First-principles data

Formula; Case; Method; Remark; Relative energy of the initial configuration (zero: neutral passivated defect alone + gaseous H₂) [eV]; Relative energy of the final state (zero = neutral passivated site alone + H₂ gas) [eV]
silicon dangling bond back-bonded to three nitrogen atoms near the interface of Si₃N₄ on polar GaN faces; 5.1 Å into the amorphous Si3N4 from interface 2, the N face, (000-1), of GaN against Si3N4, total charge 0, reaction: Si-H + H′2 → Si-H′ + HH′; r2SCAN+rVV10; "one path at one site in one model; not checked against measurements"; 0.34; 0.34